Simulation summary

Crystal & Space group & System & Theory & Remark & Result \\
\hline
gas-phase dissociative electron attachment e⁻ + Hf(NH2)(NMe2)2 → Hf(NMe2)2⁻ + NH2 & - & - & PBE0-D3(BJ)//ωB97X-D3(BJ) & not checked against measurements & thermochemical threshold energy at 0 K 4.24 eV \\
Si at the (11-21)[1-100] symmetric tilt grain boundary in hcp Ru & - & substituting for Ru, 2.39 solute atoms per nm² & r2SCAN meta-GGA & the solute changed the boundary's structure & shortest Si-Ru distance 2.41 Å; Bader charge of the Si solute 0.53 e; expansion normal to the boundary, relative to the clean one -0.03 Å \\
an O vacancy in amorphous In-Ga-Zn oxide (In:Ga:Zn = 10:1:1) & - & mean over samples & r2SCAN + transition-state theory & a learned potential made the glass; not checked against measurements & log10 of the defect's diffusivity in cm²/s (charge +2, at 100 °C) -18.1; log10 of the defect's diffusivity in cm²/s (charge +2, at 200 °C) -14.8; log10 of the defect's diffusivity in cm²/s (charge +2, at 300 °C) -12.6; log10 of the defect's diffusivity in cm²/s (charge +2, at 400 °C) -11.1 \\
clean TiN(100) surface & - & reaction Mo(C6H6)2 → C12H11Mo* + H* (by C-H scission, on the surface's metal atoms) at a full inhibitor layer of aniline (bound by aniline → C6H6N* + ½ H2; 4.5 per nm²), less one molecule per cell,, 1.78 nm² surface unit cell, gas-phase pressure of 10 Pa & transition-state theory on r2SCAN+rVV10 & not checked against measurements; a structure isn't fully relaxed; other bonds change too; with estimated vibrations & log10 of the reaction probability per collision (250 °C) -6.5 \\
Sn-doped SrTiO3 perovskite (4 Sn replacing Ti per 8 f.u.) & - & one quasi-random atomic arrangement, lattice vectors frozen at their stress-free values, symmetry P1, pseudo-cubic axes a, b, c from shortest to longest, one domain at 0 K & DFT-LDA & the same calculation in r2SCAN+rVV10 missed its lab check; the cell is polar, so this may be a frozen ferroelectric's response; omits the quantum motion that keeps real SrTiO3 non-polar & mean static permittivity 67.1; static permittivity along a 113; static permittivity along b 44.2; static permittivity along c 44.2 \\
low-cristobalite SiO2(101) with 4.9 single silanol groups per square nanometre & - & reaction O-H* + SiH2(NHtBu)2 → O-SiH2(NHtBu)* + tBuNH2 (first ligand exchange), surface supercell of 1.63 nm² & r2SCAN+rVV10 & - & length of the new Si-O bond in the product 1.62 Å \\
V_O in a-In-Ga-Zn-O (In:Ga:Zn = 2:1:1) & - & independent structural model 7 with 171 atoms & HSE06 (relaxed in HSE06) + transition-state theory with r2SCAN prefactors & a learned potential made the glass; not checked against measurements; corrected for the glass's own relaxation & log10 of the defect's diffusivity in cm²/s (charge +2, at 100 °C) -18.1; log10 of the defect's diffusivity in cm²/s (charge +2, at 200 °C) -14.6; log10 of the defect's diffusivity in cm²/s (charge +2, at 300 °C) -12.4; log10 of the defect's diffusivity in cm²/s (charge +2, at 400 °C) -10.9 \\
gas-phase reaction MoMe6 + H2O → MoMe5(OH) + CH4 & - & - & PBE0-D3(BJ) & not checked against measurements & reaction enthalpy at 298 K -124.6 kJ/mol; reaction entropy at 298 K and 1 bar -5 J/(mol K) \\
amorphous HfO2 surface with an F coverage of 6.7 nm⁻² & - & ligand transfer F* + HCl → Cl* + HF, which hands Cl to a top Hf atom (originally bonded to 5 F and 1 O), cell area 1.19 nm² & transition-state theory on rev-vdW-DF2//r2SCAN+rVV10 & r2SCAN+rVV10 missed its lab check on barriers; a lower path may exist; a more strongly bound state lies off this path; one patch of a glass that a learned potential made; the barrier may be largely the molecule's release from another site; the products lie above the transition state; the surface is metastable, as it has a lower form & log10 of the rate constant of crossing the barrier in s⁻¹ (from the adsorbed state, 150 °C) 5.9; log10 of the rate constant of crossing the barrier in s⁻¹ (from the adsorbed state, 250 °C) 7.3; log10 of the rate constant of crossing the barrier in s⁻¹ (from the adsorbed state, 350 °C) 8.2 \\
cubic indium phosphide & F-43m, No. 216 & Cd solute atom at an In lattice site, coherent TB on (111),, rotational twin, defect charge q = -1 & HSE06 on r2SCAN geometries (VASP) & not checked against measurements; uncertain by about 0.005 eV from the potential step across the fault & segregation energy (on the site nearest the fault plane, negative if bound, from the side of the polar fault on which the guest's energy is lower) 0.002 eV; segregation energy (on the lowest site near the fault, negative if bound, from the side of the polar fault on which the guest's energy is lower) -0.001 eV \\
amorphous In-Ga-Zn oxide (In:Ga:Zn = 1:3:6) & - & Zn atom (neighbours O at 1.97, 2.04 and 2.12 Å; H at 1.58 Å; nearest metal Zn at 2.78 Å; 1.58 Å from the defect) at an O vacancy holding two H (charge 0; as two H on metals; the missing O was bonded to 1 Ga and 3 Zn; nearest metals Ga at 1.9 Å, Zn at 2.0 Å, Zn at 2.0 Å, Zn at 2.3 Å and Ga at 3.4 Å) & HSE06 ΔSCF on r2SCAN geometries & not checked against measurements; a learned potential made the glass & core-level Zn 2p binding-energy shift (relative to its element's mean in the defect-free film) 0.88 eV \\
non-crystalline Ga2O3 & - & O atom (bonded to 4 Ga; 3.41 Å from the defect) at an O vacancy (charge +2; the missing O was bonded to 3 Ga; nearest metals Ga at 1.7 Å, Ga at 2.0 Å, Ga at 2.0 Å, Ga at 3.0 Å and Ga at 3.5 Å) & r2SCAN meta-GGA & not checked against measurements; a learned potential made the glass; includes a lasting rearrangement of the glass; without the cell's charged background, about 0.2 eV higher per unit of positive charge; with the core hole its sign may differ & initial-state O 1s binding-energy shift (relative to its element's mean in the defect-free film) 0.18 eV; initial-state O 1s binding-energy shift (relative to the same atom without the defect) -0.12 eV \\
the gas-phase ion-pair formation e⁻ + GeEtCl2 → GeCl2⁻ + C2H5⁺ + e⁻ & - & - & B2GP-PLYP-D3(BJ)//ωB97X-D3(BJ) & not checked against measurements & thermochemical threshold energy at 0 K 7.84 eV \\
AlFI2 on the Al/Ni-terminated (110) surface of NiAl & - & - & detailed balance with unit sticking on rev-vdW-DF2 & this method missed its lab check on binding energies; a bond is so stretched that an adsorbate may be little more than its pieces; some starts fell apart, so it may be short-lived & log10 of the desorption rate constant in s⁻¹ (200 °C) -4.9; log10 of the desorption rate constant in s⁻¹ (300 °C) -1.0; log10 of the desorption rate constant in s⁻¹ (400 °C) 1.7 \\
aqueous cleavage of the Si-F bond of Si(OSiH3)(OH)2-F (a cluster model of fluorinated SiO2) by water & - & microsolvated by 3 additional waters, in pure water, associative channel & PBE0-D3(BJ)/SMD//B3LYP-D4 & this method missed its lab check; the change with temperature is unreliable & log10 of the Eyring rate per bond in s⁻¹ (80 °C, in pure water) 1.0; log10 of the Eyring rate per bond in s⁻¹ (160 °C, in pure water) 1.5 \\
3C-SiC & F-43m & B on C's site, 3C polytype, charge +1, spin 1, about C3v symmetry, nucleus: C with 4 Si at 1.87 to 1.89 Å, 3.08 Å from the atom with the most spin, mean of 3 alike & r2SCAN on HSE06 geometries & the ground state is unsure & net spin on the atom (in its Voronoi cell) 0.030 electrons \\
monoclinic IGZO & P2/m, No. 10 & aluminum-for-gallium substitution complexed with a native oxygen interstitial, Ga and Zn ordered in rows, charge +1, spin 1/2, about Cs symmetry, nucleus: In with 6 O at 2.16 to 2.24 Å, 4.62 Å from the atom with the most spin & HSE06 hybrid DFT & - & quadrupole coupling eQVzz/h of ¹¹⁵In 186 MHz; field-gradient asymmetry η 0.53; net spin on the atom (in its Voronoi cell) -0.001 electrons \\
H2O on the 2×1 reconstructed Si(100) surface terminated by one Br per dimer atom & - & molecular adsorbate, areal density 0.85 nm⁻² & r2SCAN+rVV10 & - & deformation energy of the surface 0.11 eV; deformation energy of the adsorbate 0.01 eV; interaction energy of the deformed adsorbate and surface -0.43 eV; nonlocal dispersion term of the adsorption energy -0.17 eV; zero-point energy change on adsorption 0.06 eV; highest harmonic wavenumber of the adsorbate 3707 cm-1 \\
a C vacancy near the interface of SiO2 on the polar faces of 4H-SiC & - & 3.1 Å into the 4H-SiC from interface 2, the C face, (000-1), of 4H-SiC against SiO2, at a site bonded to 4 Si & HSE06 hybrid DFT & one site in one model; this method missed its lab check & transition level above valence band of amorphous SiO2 (-1/-2) 5.16 eV; transition level below conduction band of amorphous SiO2 (-1/-2) 2.31 eV \\
the reaction CoCp(CO)2(g) + 2 AlH(CH3)2(g) → CoAl(s) + AlCp(g) + 1/2 C2H4(g) + 2 CO(g) + 3 CH4(g) & - & - & r2SCAN+rVV10//rev-vdW-DF2 & this method missed its lab check, putting depositions too far uphill & electronic reaction energy -1.01 eV; reaction free energy with each gas at 1 bar (200 °C) -2.59 eV; reaction free energy with each gas at 1 bar (300 °C) -2.93 eV; reaction free energy with each gas at 1 bar (400 °C) -3.26 eV \\
the gas-phase ion-pair formation e⁻ + Si(NH2)(OMe)3 → Si(NH2)(OMe)2⁺ + OCH3⁻ + e⁻ & - & - & B2GP-PLYP-D3(BJ)//ωB97X-D3(BJ) & not checked against measurements & thermochemical threshold energy at 0 K 9.51 eV \\
bare Mo(110) versus amorphous SiO2 with 4.1 OH per nm² & - & initial uptake of tricarbonyl(trimethylenemethane)ruthenium with no inhibitor, precursor at 10 Pa & transition-state theory on rev-vdW-DF2//r2SCAN+rVV10 (no better than guessing on published processes) & this method missed its lab check on sticking probabilities; first steps on ideal surfaces, not a film's selectivity; one patch of a glass that a learned potential made; the reference surface relaxed to a lower form; the slab has a lower form; this approach missed its lab check on selectivity; uptake on Mo(110) may be too high & log10 of the uptake rate on Mo(110) over that on SiO2 (150 °C) 8.7 \\
Ge-doped SrTiO3 perovskite (1 Ge replacing Ti per 8 f.u.) & - & SG R-3, σij = 0 & r2SCAN+rVV10 & not checked against measurements; its symmetry isn't settled & effective coordination number of Ti 6; largest displacement of Ti from its ideal site 0.00 Å; mean bond length of Ge 1.909 Å; shortest bond of Ge 1.909 Å; effective coordination number of Ge 6; largest displacement of Ge from its ideal site 0.00 Å \\
single Ru-for-Ni substitution 5.0 Å under the mixed Ni–Si termination of NiSi(010) & - & indices refer to a cell with b < a < c & RPBE on rescaled rev-vdW-DF2 geometries & the same calculation in rev-vdW-DF2 missed its lab check on pure metals & substitution energy (Ru taken from solid Ru, Ni returned to ferromagnetic solid Ni) 0.00 eV \\